First-principles data

inverse spinel MgGa2O4 (Imma), -0.8% uniaxial strain along [010]
functional: GLLB-SC
electron effective mass: 0.32 m_0

orthorhombic calcium dichloride (Pnnm), +2.4% (010) biaxial strain, out-of-plane dimension fixed
functional: PBE
E_strained − E_unstrained: 5.547 meV/atom
direction-averaged in-plane stress σip (positive for tension): 1.454 GPa

Ti5CN4 (I4/m), (001) biaxial strain, ε = -0.8%
functional: r²SCAN
DOS within ~0.2 eV of EF: 0.384 states/eV per atom
E_strained − E_unstrained: 2.600 meV/atom
direction-averaged in-plane stress σip (positive for tension): -5.225 GPa

PdPtTe2 (Pmmm), [001] axis strained uniaxially by +3%
functional: PBEsol
DOS within ~0.2 eV of EF: 0.233 states/eV per atom
mean magnitude of the group velocity on the Fermi surface: 4.477 10⁵ m/s
E_strained − E_unstrained: 4.464 meV/atom